Simulation summary

Zr$_6$CO$_2$, thin film exposing the (10$\bar{1}$0) face, ca. 15 Å thick, in the ordered crystal's own setting / vdW-DF3-opt2 / density of states within about 0.2 eV of the Fermi level: 0.847 states/eV per atom
Au3SnSb2 [I4/mmm] / HISS / density of states within about 0.2 eV of the Fermi level: 0.322 states/eV per atom
(10$\bar{1}$0)-oriented PdNiCu$_2$ surface [R$\bar{3}$m], film thickness 4.5 Å / HISS / density of states within about 0.2 eV of the Fermi level: 0.201 states/eV per atom / spin polarisation near the Fermi level: -3.59 % / largest spin moment on one atom: 1.006 μB
(001)-oriented TaPd$_3$ surface [Pmmn], film thickness 9.7 Å / MS-PBEl / density of states within about 0.2 eV of the Fermi level: 0.575 states/eV per atom
Ru2PtCuAl2 [P4/mmm], (110) surface, 4.3 Å film / vdW-DF-cx (remark: doubtful) / density of states within about 0.2 eV of the Fermi level: 0.803 states/eV per atom
Ru3Pt2Ni [Cm] / HSE03 / density of states within about 0.2 eV of the Fermi level: 0.879 states/eV per atom
(001)-oriented MgScPt surface [Pnma], film thickness 12.4 Å / PBEsol / density of states within about 0.2 eV of the Fermi level: 0.665 states/eV per atom
(100)-oriented TaRu$_2$Ge surface [I4/mmm], film thickness 6.2 Å / r2SCAN / density of states within about 0.2 eV of the Fermi level: 0.921 states/eV per atom
(110)-oriented ZrPtCuAl surface [F$\bar{4}$3m], film thickness 4.5 Å / r2SCAN / density of states within about 0.2 eV of the Fermi level: 0.491 states/eV per atom
(100)-oriented InGa$_4$Al surface [C2/m], film thickness 6.8 Å / PBEsol / density of states within about 0.2 eV of the Fermi level: 0.397 states/eV per atom
Y$_4$ZnAl, thin film exposing the (101) face, ~10 Å thick, outermost Y replaced by Sc / MS-PBEl / density of states within about 0.2 eV of the Fermi level: 1.215 states/eV per atom
(110)-oriented Fe$_4$Rh$_5$Zn surface [P4/mmm], film thickness 8.4 Å / HSEsol / density of states within about 0.2 eV of the Fermi level: 0.272 states/eV per atom / spin polarisation near the Fermi level: -39.24 % / largest spin moment on one atom: 3.694 μB